Computed values

We ran DFT (PBEsol) on MnAl3 in Pm-3m, no. 221 (12 GPa) and found that its average DOS within approximately ±0.2 eV of the Fermi level is 0.450 states/eV per atom, its Fermi-surface average of vF is 4.624 10⁵ m/s, its electron spin polarization in an energy window around EF is -31.77 % and its maximum spin magnetic moment on a single atom is 1.782 Bohr magnetons.